Calculated properties

- tetragonal Cu<sub>8</sub>Mn in I4/mmm: DFT (PBEsol) (remark: not the ground state) compression modulus 158 GPa
- TiMo2Ni9 in Fmmm: PET-OMat-S (machine-learned potential) G<sub>VRH</sub> 87.41 GPa, VRH Young's modulus 230.4 GPa, Poisson's ratio (Hill) 0.318, polycrystalline longitudinal elastic wave velocity v<sub>l</sub> 6.027 km/s, S-wave velocity of the polycrystalline material 3.114 km/s, Θ<sub>D</sub> (elastic) 456.1 K
- monoclinic Ca<sub>2</sub>O<sub>3</sub>Zn in C2/m: hybrid DFT (HSE06) (remark: doubtful) orientationally averaged effective hole mass (harmonic average) 1.556 m_0
- orthorhombic La<sub>2</sub>NNi<sub>2</sub>O<sub>3</sub> in Fmmm: GAM (remark: doubtful: it includes the strain energy of another functional's geometry) formation enthalpy -1.36 eV atom⁻¹
- rhombohedral O<sub>6</sub>PbSc<sub>2</sub>Ti in R3, +1.2% equibiaxial strain in (0001): hybrid DFT (HSE06) computed band gap E<sub>g</sub> 3.72 eV
- tetragonal AsCuLi<sub>2</sub>S<sub>4</sub> in I-42m: DFT (PBEsol) (remark: without LO-TO splitting) ω<sub>max</sub>(Γ) 406 1/cm
- cubic CoGeMnTi in F-43m: WC frequency of the lowest Γ-point optical mode (negative values denote imaginary frequencies) 234.5 1/cm
- trigonal GaIn<sub>2</sub>NSb<sub>2</sub> in P3m1, +1.5% equibiaxial strain in (11-20): OFR2 computed band gap E<sub>g</sub> 0.00 eV
- hexagonal AsPtSr in P6<sub>3</sub>/mmc: DFT (PBEsol) ρλ along the c-axis 71.89 10⁻¹⁶ Ω m²
- AlB2-type ZrB2 in P6/mmm, +0.5% biaxial strain in the (10-10) plane: hybrid DFT (HSE06) (remark: without LO-TO splitting) ω<sub>max</sub>(Γ) 803 1/cm
- tetragonal BrSbSr<sub>2</sub> in I4<sub>1</sub>/amd: optB88-vdW effective mass of electrons 0.17 m_0
- HfTi2S3 in P-62c: SCAN DOS within ~0.4 eV of E<sub>F</sub> 0.211 states/eV per atom